First-principles data

At the CAM-B3LYP level, GeAsSe (space group Pnna) (biaxially strained by +2.25% in the (001) plane, cell otherwise fixed) shows a calculated band gap of 4.79 eV.

According to N12-SX, B2 CoGa (space group Pm-3m) (under biaxial strain of +1.5% in the (111) plane) has a calculated band gap of 0.00 eV.

At the r2SCAN meta-GGA level, zinc telluride (ZnTe) (space group I4/m) shows a calculated band gap of 1.67 eV. Experimentally, ZnTe (F-43m) has a band gap of 2.26 eV (bulk).

At the HISS+SOC level, C4H4GaI3N2 (space group P-1) shows a calculated band gap of 3.56 eV.

According to HSE06+D3, Hf2SnSSe5 (space group P3m1) (-2% biaxial strain in the (0001) plane) has a calculated band gap of 0.86 eV.

At the HSE06 hybrid DFT level, PtNi4 (space group I4/mmm) (NSP calculation) shows a calculated band gap of 0.00 eV.

According to r2SCAN meta-GGA, silicon dioxide (SiO2) (space group P212121) (biaxially strained by +2% in the (010) plane, cell otherwise fixed) has a calculated band gap of 6.26 eV. As measured, unstrained SiO2 (quartz, P3121) has a band gap of 9.0 eV (approximate).

At the optB88-vdW level, SrBaAs (space group I4/mmm) shows a calculated band gap of 0.00 eV.

According to HSE06 hybrid DFT, MgZn5Se2Te4 (space group P3m1) (+2.25% uniaxial strain along [1-100], other dimensions held) has a calculated band gap of 1.59 eV.

According to DFT (PBEsol), Fe6Co2PtNi (space group P4mm) has a calculated band gap of 0.00 eV.

According to PBEsol+DMFT, Ca2MoO4 (space group I4/mmm) (on the lattice of Sr2MoO4) has a calculated band gap of 0.00 eV.

According to HSE06+D3(BJ), C6H2F4 (space group P21/c) (at 2 GPa) has a calculated band gap of 4.83 eV.

At the HSE06+D3(BJ) level, C8H6Se2 (space group P21/c) (in the unit cell of C8H6S2) shows a calculated band gap of 3.09 eV.

According to DFT-LDA, Co2NiGe (space group P4/mmm) (remark: doubtful: it relaxed to a cell whose proportions differ from the given one's by over 8%) has a calculated band gap of 0.00 eV.

At the ωB97X level, Cd5ZnSe5Te (space group P3) shows a calculated band gap of 5.62 eV.

At the HSE06 hybrid DFT level, ZrTiV3Fe (space group R3m) shows a calculated band gap of 0.00 eV.